| formula | system | functional | remark | electron-impact total ionization cross section (TICS) at 12 eV [Å²] | electron-impact total ionization cross section (TICS) at 15 eV [Å²] | electron-impact total ionization cross section (TICS) at 20 eV [Å²] | electron-impact total ionization cross section (TICS) at 30 eV [Å²] | electron-impact total ionization cross section (TICS) at 50 eV [Å²] | electron-impact total ionization cross section (TICS) at 70 eV [Å²] |
|---|---|---|---|---|---|---|---|---|---|
| gaseous ZrMeCl3 | name: trichloro(methyl)zirconium | binary-encounter-Bethe (BEB) theory on Hartree-Fock orbitals with an ωB97M-V threshold | not checked against measurements; Hartree-Fock's electronic state may differ from DFT's | 0.160 | 1.48 | 5.48 | 10.6 | 14.7 | 15.5 |
| gaseous Si(OMe)3(O2CH) | name: (formato)trimethoxysilane | binary-encounter-Bethe (BEB) theory on Hartree-Fock orbitals with an ωB97M-V threshold | not checked against measurements | 0.106 | 1.05 | 4.10 | 10.2 | 16.2 | 18.3 |
| gaseous ZnCl(O2CH) | name: chloro(formato)zinc | binary-encounter-Bethe (BEB) theory on Hartree-Fock orbitals with an ωB97M-V threshold | not checked against measurements | 0.129 | 1.01 | 2.87 | 5.82 | 8.65 | 9.57 |
| gaseous HfF(OH)3 | name: fluorotrihydroxohafnium | binary-encounter-Bethe (BEB) theory on Hartree-Fock orbitals with an ωB97M-V threshold | not checked against measurements; Hartree-Fock's electronic state may differ from DFT's | 0.0284 | 0.455 | 2.10 | 5.12 | 8.08 | 9.28 |
| gaseous PtCl(CO) | name: carbonylchloroplatinum | binary-encounter-Bethe (BEB) theory on Hartree-Fock orbitals with an ωB97M-V threshold | not checked against measurements; Hartree-Fock's electronic state may differ from DFT's | 0.460 | 1.75 | 4.11 | 7.57 | 10.5 | 11.2 |
| gaseous MoCl5(NH2) | name: amidopentachloromolybdenum | binary-encounter-Bethe (BEB) theory on Hartree-Fock orbitals with an ωB97M-V threshold | not checked against measurements; Hartree-Fock's electronic state may differ from DFT's | 0.190 | 2.23 | 7.28 | 14.2 | 20.0 | 21.2 |
| gaseous CrO2(OH)2 | name: dihydroxodioxochromium | binary-encounter-Bethe (BEB) theory on Hartree-Fock orbitals with an ωB97M-V threshold | not checked against measurements; its ionization threshold is unsure; Hartree-Fock's electronic state may differ from DFT's | 0.0110 | 0.227 | 1.48 | 4.14 | 6.90 | 7.99 |
| gaseous AlCl2(NSi2H6) | name: dichloro(disilylamido)aluminium | binary-encounter-Bethe (BEB) theory on Hartree-Fock orbitals with an ωB97M-V threshold | not checked against measurements | 0.250 | 1.87 | 6.40 | 12.6 | 17.2 | 17.9 |
| gaseous CF3CHF | name: 1,2,2,2-tetrafluoroethyl radical | binary-encounter-Bethe (BEB) theory on Hartree-Fock orbitals with an ωB97M-V threshold | not checked against measurements | 0.0799 | 0.214 | 0.632 | 2.55 | 5.07 | 6.23 |
| gaseous GeFCl | name: chlorofluorogermylene | binary-encounter-Bethe (BEB) theory on Hartree-Fock orbitals with an ωB97M-V threshold | not checked against measurements | 0.125 | 0.874 | 2.41 | 4.67 | 6.53 | 6.95 |
| gaseous TiCl3(OMe) | name: trichloro(methoxo)titanium | binary-encounter-Bethe (BEB) theory on Hartree-Fock orbitals with an ωB97M-V threshold | not checked against measurements; Hartree-Fock's electronic state may differ from DFT's | 0.0821 | 1.33 | 4.98 | 10.2 | 14.6 | 15.6 |
| gaseous ReF6 | name: rhenium hexafluoride | binary-encounter-Bethe (BEB) theory on Hartree-Fock orbitals with an ωB97M-V threshold | not checked against measurements; Hartree-Fock's electronic state may differ from DFT's | 0.0105 | 0.0856 | 0.353 | 2.78 | 5.98 | 7.53 |
| gaseous ZnF(NH2) | name: amidofluorozinc | binary-encounter-Bethe (BEB) theory on Hartree-Fock orbitals with an ωB97M-V threshold | not checked against measurements | 0.211 | 0.560 | 1.60 | 3.38 | 5.22 | 5.91 |
| gaseous AsHF2 | name: difluoroarsine | binary-encounter-Bethe (BEB) theory on Hartree-Fock orbitals with an ωB97M-V threshold | not checked against measurements | 0.0769 | 0.400 | 1.13 | 2.81 | 4.47 | 5.07 |
| gaseous ZrF4(thf) | name: tetrafluoro(tetrahydrofuran)zirconium | binary-encounter-Bethe (BEB) theory on Hartree-Fock orbitals with an ωB97M-V threshold | not checked against measurements; Hartree-Fock's electronic state may differ from DFT's | 0.0685 | 0.441 | 2.80 | 8.25 | 14.0 | 16.2 |
| gaseous C6F12O | name: perfluoro(2-methyl-3-pentanone) | binary-encounter-Bethe (BEB) theory on Hartree-Fock orbitals with an ωB97M-V threshold | not checked against measurements | 0.0218 | 0.196 | 0.937 | 5.99 | 13.3 | 16.8 |
| gaseous RuO3F | name: fluorotrioxoruthenium | binary-encounter-Bethe (BEB) theory on Hartree-Fock orbitals with an ωB97M-V threshold | not checked against measurements; its ionization threshold is unsure; Hartree-Fock's electronic state may differ from DFT's | 0.0309 | 0.200 | 1.09 | 3.54 | 6.24 | 7.37 |
| gaseous CH2ClCH2Cl | name: 1,2-dichloroethane | binary-encounter-Bethe (BEB) theory on Hartree-Fock orbitals with an ωB97M-V threshold | not checked against measurements | 0.0867 | 1.21 | 3.66 | 7.32 | 10.4 | 11.1 |
| gaseous RhCl2 | name: rhodium dichloride | binary-encounter-Bethe (BEB) theory on Hartree-Fock orbitals with an ωB97M-V threshold | not checked against measurements; Hartree-Fock's electronic state may differ from DFT's | 0.198 | 1.51 | 4.02 | 7.38 | 10.1 | 10.6 |
| gaseous Co(O2CH)2 | name: bis(formato)cobalt | binary-encounter-Bethe (BEB) theory on Hartree-Fock orbitals with an ωB97M-V threshold | not checked against measurements; Hartree-Fock's electronic state may differ from DFT's | 0.0620 | 0.540 | 2.11 | 5.45 | 9.02 | 10.4 |
| gaseous AlBr3(CO) | name: tribromo(carbonyl)aluminium | binary-encounter-Bethe (BEB) theory on Hartree-Fock orbitals with an ωB97M-V threshold | not checked against measurements | 0.351 | 2.87 | 6.94 | 12.1 | 15.8 | 16.3 |
| gaseous GaH3(PH3) | name: trihydrido(phosphine)gallium | binary-encounter-Bethe (BEB) theory on Hartree-Fock orbitals with an ωB97M-V threshold | not checked against measurements | 0.612 | 1.87 | 4.08 | 6.93 | 8.90 | 9.09 |
| gaseous WF5(NH2) | name: amidopentafluorotungsten | binary-encounter-Bethe (BEB) theory on Hartree-Fock orbitals with an ωB97M-V threshold | not checked against measurements; Hartree-Fock's electronic state may differ from DFT's | 0.0306 | 0.257 | 0.964 | 3.99 | 7.51 | 9.09 |
| gaseous GeCl2(NH2)2 | name: diaminodichlorogermane | binary-encounter-Bethe (BEB) theory on Hartree-Fock orbitals with an ωB97M-V threshold | not checked against measurements | 0.320 | 1.73 | 4.86 | 9.38 | 13.1 | 13.9 |
| gaseous SbO2Cl | name: chlorodioxoantimony | binary-encounter-Bethe (BEB) theory on Hartree-Fock orbitals with an ωB97M-V threshold | not checked against measurements | 0.0386 | 0.520 | 2.43 | 5.33 | 7.94 | 8.69 |
| gaseous GaH2(OMe) | name: dihydrido(methoxo)gallium | binary-encounter-Bethe (BEB) theory on Hartree-Fock orbitals with an ωB97M-V threshold | not checked against measurements | 0.371 | 1.21 | 2.93 | 5.48 | 7.70 | 8.29 |
| gaseous SbF2Br | name: bromodifluoroantimony | binary-encounter-Bethe (BEB) theory on Hartree-Fock orbitals with an ωB97M-V threshold | not checked against measurements | 0.125 | 1.11 | 2.90 | 5.74 | 8.16 | 8.78 |
| gaseous ZnCl2(CO) | name: carbonyldichlorozinc | binary-encounter-Bethe (BEB) theory on Hartree-Fock orbitals with an ωB97M-V threshold | not checked against measurements | 0.134 | 1.43 | 3.83 | 7.32 | 10.4 | 11.2 |
| gaseous NiCl2(C2H4) | name: dichloro(ethylene)nickel | binary-encounter-Bethe (BEB) theory on Hartree-Fock orbitals with an ωB97M-V threshold | not checked against measurements; Hartree-Fock's electronic state may differ from DFT's | 0.157 | 1.76 | 4.73 | 8.98 | 12.7 | 13.5 |
| gaseous IrO4 | name: iridium tetroxide | binary-encounter-Bethe (BEB) theory on Hartree-Fock orbitals with an ωB97M-V threshold | not checked against measurements; its ionization threshold is unsure; Hartree-Fock's electronic state may differ from DFT's | 0.0432 | 0.386 | 1.48 | 4.14 | 7.00 | 8.12 |
| gaseous SiF(OEt) | name: ethoxofluorosilicon | binary-encounter-Bethe (BEB) theory on Hartree-Fock orbitals with an ωB97M-V threshold | not checked against measurements | 0.314 | 1.01 | 2.86 | 6.12 | 9.10 | 9.97 |
| gaseous WO3 | name: tungsten trioxide | binary-encounter-Bethe (BEB) theory on Hartree-Fock orbitals with an ωB97M-V threshold | not checked against measurements; Hartree-Fock's electronic state may differ from DFT's | 0.108 | 0.772 | 2.42 | 5.00 | 7.37 | 8.19 |